Simulation summary

Q: What does DFT-LDA give for rs-GaN with 6.25 cation% Zn and 2.08 cation% W (stress-free, one quasi-random Ga44Zn3WN48 cell) (remark: not checked against measurements)?
A: The lattice constant a is 4.195 Å.

Q: What does rev-vdW-DF2 give for an ordered monolayer of the carboxylic acid C7H6O2 (R-COOH → RCOO* + ½ H2, R = phenyl) on clean Au(111) single-crystal surface (3.92 molecules per nm², 2 per cell) (remark: this kind of calculation missed its lab check; such tilts were far too large; without the herringbone reconstruction)?
A: The mean tilt of the tails from the surface normal is 13.5 degrees.

Task: estimate the PBEsol on HSE06 geometries result for B on Ga's site next to Zn on Ga's site in wurtzite GaN (space group P63mc) (charge 0, spin 1/2, about C1 symmetry, nucleus: Ga with 4 N at 1.89 to 1.95 Å, 1.94 Å from the atom with the most spin).
Answer: quadrupole coupling eQVzz/h of ⁶⁹Ga -17.4 MHz and net spin on the atom (in its Voronoi cell) -0.001 electrons

Q: What does HSE06 on r2SCAN geometries give for cubic CuI (copper monoiodide) (space group F-43m, No. 216) (in tension along [111], other stresses relaxed) (remark: on a coarse k-mesh that may miss the band edges)?
A: The band gap (at r2SCAN's highest stress) is 2.11 eV.